Within B3LYP-D4/C-PCM with no outer waters, [WO2(C2HO4)(C2O4)(OH)]²⁻(aq) (distorted octahedral, singlet, ligand bound by 3 carboxyl O, protonated at carboxyl O; ligand, in any protonation state: oxalate) is found to have a shortest W–ligand bond distance among the carboxyl O donors of 2.080 Å, a maximum bond length d(W–O) to the ligand's carboxyl oxygen of 2.299 Å, a shortest bond length from W to oxo of 1.736 Å, a longest W–O_oxo bond length of 1.746 Å and a r(W-OH) of 1.905 Å.